r2SCAN run on added Zn atom in a-Si2N2O, charge +1, mean over cells' lowest sites (remark: this method missed its lab check; a learned potential made the glass; the guest binds to a flaw of the glass in some cells) finished: d_min(Zn–X), X = any neighbouring atom = 1.99 Å
harmonic transition-state theory on rev-vdW-DF2 run on H transfer from HCOOH* to dmap*, giving Hdmap* and HCOO*, on Cu(111), Hdmap: 1-dimethylamino-2-propanol, dmap: 1-dimethylamino-2-propoxide (remark: this method missed its lab check on barriers; no saddle, as the path falls straight to the products) finished: common logarithm of the rate constant of the forward reaction in s⁻¹ per site, at 200 °C and unit coverages = 12.8, common logarithm of the rate constant of the forward reaction in s⁻¹ per site, at 300 °C and unit coverages = 12.7, common logarithm of the rate constant of the forward reaction in s⁻¹ per site, at 400 °C and unit coverages = 12.6, 300 °C reverse rate constant per site at unit coverages, log10(k/s⁻¹) = 11.6
r2SCAN+rVV10 on r2SCAN geometries run on added Ca atom in a-La2Si2O7, Fermi level at mid-gap (remark: not checked against measurements; a learned potential made the glass) finished: energetically favoured charge state = 2 e
RPBE on r2SCAN geometries run on Mo3Si (Pm-3n), V migration by the interstitial mechanism (remark: not checked against measurements) finished: 3D migration barrier = 0.70 eV, highest saddle-point energy along the V diffusion path relative to bulk V = 6.62 eV
r2SCAN run on zircon-type ZrSiO4, point defect In_{i}, in the lowest form on its migration path (remark: a rival form or path lies close; not checked against measurements) finished: relaxation volume of the defect with charge +3, electron chemical potential at the VBM = 18.3 Å3, relaxation volume (charge state +3, electron reservoir at the CBM) = 31.6 Å3
r2SCAN on HSE06 geometries run on β-Ga2O3 (C2/m), Ca on Ga's site next to Hf on Ga's site, charge +1, spin 1/2, on the Ga site with 6 O at a mean 2.00 Å and the Ga site with 6 O at a mean 2.00 Å, about C1 symmetry, nucleus: O with 2 Ga at 1.91 to 2.07 Å and 1 Ca at 2.29 Å, with the most spin (remark: in a test radical the isotropic part was over 25% off the all-electron value) finished: ¹⁷O isotropic hyperfine coupling constant = -90.8 MHz, electron–nuclear dipolar coupling constant T for ¹⁷O (A∥ = A_iso + 2T) = -106 MHz
r2SCAN ΔSCF run on In-Ga-O in the amorphous phase (In:Ga at. ratio 3:1), O atom (neighbours Ga at 1.87 Å (which has 4 O), Ga at 2.12 Å (5 O), In at 2.16 Å (4 O), In at 2.38 Å (5 O); 2.46 Å from the defect) at interstitial H (charge -1; as H on metal; nearest metals In at 1.9 Å, In at 2.0 Å, Ga at 2.7 Å, In at 3.2 Å and In at 3.2 Å) (remark: not checked against measurements; a learned potential made the glass; usually not the lowest form at this charge; includes a lasting rearrangement of the glass; without the cell's charged background, about 0.2 eV higher per unit of positive charge) finished: XPS chemical shift ΔE_b of the O 1s level relative to its mean in the defect-free film = 0.22 eV
r2SCAN+rVV10 run on orthorhombic (Pca2_1) Hf0.5Zr0.5O2(001) ferroelectric capacitor with N-terminated TiN(111) electrodes at zero bias, 8 cation planes thick, ordered alloy, rock-salt TiN strained to fit the film, abrupt single-domain model, polarization counted from cubic fluorite, with 1/2 O removed for each outermost cation at its top interface, polarized toward the top interface (remark: not checked against measurements) finished: mean cation–anion relative polar displacement along the plane normal in the bulk = 0.29 Å
r2SCAN run on amorphous In-Ga-Zn oxide (In:Ga:Zn = 3:2:1), Ga atom (bonded to 4 O; 3.65 Å from the defect) at interstitial H (charge +1; as a hydroxyl; nearest metals Ga at 2.4 Å, Zn at 2.7 Å, In at 2.7 Å, Ga at 2.8 Å and In at 3.2 Å) (remark: not checked against measurements; a learned potential made the glass; without the cell's charged background, about 0.2 eV higher per unit of positive charge; with the core hole its sign may differ) finished: Ga 1s BE shift (initial state only) vs. mean Ga BE of the defect-free film = 0.02 eV, initial-state Ga 1s core-level binding energy shift relative to the same atom in the defect-free structure = 0.06 eV
LAK on r2SCAN geometries run on In-Ga-O in the amorphous phase (In:Ga at. ratio 1:1), H atom (of a hydroxyl; nearest O at 0.978 and 1.93 Å; its O has Ga at 2.12 Å (which has 4 O), In at 2.15 Å (6 O), In at 2.24 Å (6 O)) at an O vacancy holding two H (charge +2; as one H on metal and a hydroxyl; the missing O was bonded to 2 In and 2 Ga; nearest metals Ga at 2.0 Å, In at 2.3 Å, Ga at 2.3 Å, In at 3.0 Å and In at 3.3 Å) (remark: such values missed their lab check, which had only other elements; a learned potential made the glass) finished: ²H C_Q = 0.253 MHz, EFG asymmetry parameter η = 0.01
optB88-vdW//rev-vdW-DF2 run on reaction SiH4* → SiH3* + H* on Si-terminated PtSi(011) (axes b < a < c) precovered with 3.8 CH3 per nm², 1.58 nm² cell (remark: the same calculation in rev-vdW-DF2 missed its lab check on clean surfaces' barriers; it binds differently on the clean surface) finished: change in apparent activation energy relative to the clean surface, both measured from the gas phase = 0.15 eV
HSE06 on r2SCAN geometries run on Ga-Zn-O in the amorphous phase (Ga:Zn at. ratio 2:1), Ga atom (bonded to 4 O; 3.33 Å from the defect) at an O vacancy holding two H (charge 0; as two H on metals; the missing O was bonded to 3 Ga; nearest metals Ga at 1.8 Å, Ga at 2.1 Å, Ga at 2.2 Å, Zn at 3.4 Å and Ga at 3.5 Å) (remark: such values missed their lab check; a learned potential made the glass) finished: ⁷¹Ga quadrupolar coupling constant C_Q = 18.2 MHz
rev-vdW-DF2 run on bilayer of GaSe-type GaInS2 (S-Ga-In-S from the bottom) in AbbA CaaC stacking, sites lettered from the bottom, anions in capitals (remark: not checked against measurements) finished: valence band edge E_v relative to the vacuum above the top surface = -6.544 eV, E_CBM w.r.t. the vacuum above the top surface = -5.216 eV
PBEsol ΔSCF on r2SCAN geometries run on gallium phosphide (GaP), Mg_{Ga}–V_{P} pair, charge 0, atom: Ga with 3 P at 2.38 to 2.41 Å, 2.1 Å from the defect (remark: such values missed their lab check, which had only other elements; one k-point can split like atoms by about 0.3 eV; less sure, as charge may have moved towards the hole) finished: Ga 2p core-electron binding energy shift (ΔCEBE) relative to the pristine lattice = -0.11 eV
PW6B95-D3(BJ)//ωB97X-D3(BJ) run on the reactant complex of the gas-phase protolysis Hf(NH2)I3 + NH3 → Hf(NH2)2I2 + HI, singlet (remark: not checked against measurements) finished: relative enthalpy at 298 K (vs. separated reactants) = -86.3 kJ/mol
PBEsol run on hydroxylated m-HfO2(-111) with 2.3 terminal and 2.3 bridging OH groups per nm², band of the O-H stretch of hydrogen-bonded OH bonded to two Hf (one mode per cell) at the reacting site before the step O-H* + InMe3 → O-InMe2* + CH4, 1.3 nm² cell (remark: not checked against measurements) finished: infrared band strength per cell for out-of-plane polarisation = 47 km/mol
HSE06 run on cassiterite (tin dioxide), point defect As_{O}, charge +3, As relaxed off the site, like an interstitial beside a vacancy finished: d(As–O) for the 2 closest O neighboring As or its starting site = 1.82 Å, As–O bond-stretching force constant k (2 closest O among the neighbours of As and of its original site) = 15.0 eV/Å², interatomic distance between As and the closest of the tin atoms neighboring it or its unrelaxed position = 2.46 Å, radial force constant for the shortest As–Sn contact (counting Sn atoms neighbouring As or its unrelaxed site) = 15.2 eV/Å², As–Sn distance for the 2nd to 3rd nearest Sn atoms among the neighbors of As and of its initial site = 3.10 Å, longitudinal force constant between As and each of the 2nd to 3rd nearest Sn atoms neighboring it or its starting site = 2.0 eV/Å²
HSE06 on r2SCAN geometries run on Ga-Zn-O in the amorphous phase (Ga:Zn at. ratio 5:1), O atom (bonded to 2 Ga and 1 Zn; 2.62 Å from the defect) at an O vacancy (charge +2; the missing O was bonded to 3 Ga and 1 Zn; nearest metals Ga at 1.9 Å, Ga at 2.3 Å, Zn at 2.5 Å, Ga at 2.8 Å and Ga at 3.0 Å) (remark: such values missed their lab check; a learned potential made the glass; includes a lasting rearrangement of the glass) finished: ¹⁷O quadrupolar coupling constant C_Q = 4.79 MHz
r2SCAN+rVV10 run on WO3 with an amorphous structure, reaction W-O + H2O → W-OH + H-O of one molecule with one W-O bond, at one 1.94 Å bond picked as typical, with the attacked W bonded to 6 O, and the leaving O to 2 W at an angle of 121° to the bond, in the product (remark: a learned potential made the glass; other bonds change too; its cells are open ones, with large voids) finished: net atomic charge on the attacked W (Bader) = 3.05 e, Bader charge on the leaving O atom = -1.16 e, partial charge (Bader) on the molecule's O = -1.12 e, Bader charge of the transferred hydrogen = 0.69 e
r2SCAN run on In-Ga-O in the amorphous phase (In:Ga at. ratio 2:1), In atom (bonded to 5 O; to 6 O without the defect; 2.48 Å from the defect) at an O vacancy holding one H (charge +1; as H on metal; the missing O was bonded to 4 In; nearest metals In at 2.0 Å, In at 2.3 Å, In at 2.4 Å, In at 2.5 Å and In at 3.3 Å) (remark: such values missed their lab check, which had only other elements; a learned potential made the glass; includes a lasting rearrangement of the glass) finished: quadrupole coupling constant C_Q of ¹¹⁵In = -221 MHz, EFG asymmetry parameter η = 0.35
PBEsol ΔSCF on HSE06 geometries run on non-crystalline Hf0.5Zr0.5O2 layer over a non-crystalline SiO2 underlayer, O atom (bonded to 1 Si at 1.60 Å and 1 Hf at 2.00 Å with an angle of 101°; 2.3 Å from the defect's centre; 1.4 Å into the amorphous SiO2 from the interface) at interstitial H (charge -1; 2.5 Å into the amorphous SiO2 from the interface) in a stack (remark: atoms' shifts narrowly missed their lab check; one small model of the interface) finished: defect-induced shift in the O 1s binding energy of the same atom = -0.26 eV, initial-state part of the defect-induced O 1s BE shift (same atom, with vs. without the defect) = -0.28 eV, final-state contribution to the O 1s core-level shift relative to the same atom without the defect = 0.02 eV
r2SCAN run on Ag (Fm-3m), C trapped at a vacancy, C next to 6 Ag (remark: not checked against measurements; a site further from the vacancy may bind it more) finished: E_b of interstitial C to the vacancy (no ZPE, E_b > 0 for attraction) = 0.07 eV, interstitial C–vacancy binding energy including zero-point energy (positive = attractive) = 0.06 eV
PBE0-D3(BJ)//ωB97X-D3(BJ) run on product complex in the In(SiCl3)(CH3)2 + SiCl3CH3 silylation channel of the gas-phase In(CH3)3 + Si2Cl6 reaction, singlet (remark: not checked against measurements) finished: relative enthalpy at 298 K (vs. separated reactants) = -110.1 kJ/mol
r2SCAN+rVV10 on rescaled PBEsol geometries run on tungsten disilicide (WSi2), ledge along [1-11] on the (110)-oriented surface, C11b structure, unreconstructed, one layer high, from the vicinal (4 3 -1) surface with terraces 13.7 Å wide, third lowest-energy edge termination in PBEsol at midway chemical potentials, whose least coordinated atom is W with 5 neighbours, with 1 fewer Si atom per period than the crystal and its terraces would have (remark: this method missed its lab check) finished: step formation energy per period at chemical potentials midway between the elemental limits = 1877 meV, step energy per unit length at chemical potentials midway between the pure-element limits = 416.1 meV/Å, step energy per repeat unit under W-rich conditions (Δμ_W = 0 relative to elemental W) = 1631 meV, step energy per repeat unit under Si-rich conditions (Δμ_Si = 0 relative to elemental Si) = 2124 meV